{"formula": "Cs2PbClI3", "sg": "Immm, no. 71", "xc": "DFT-HSE06", "formation energy per atom [eV atom⁻¹]": -1.45}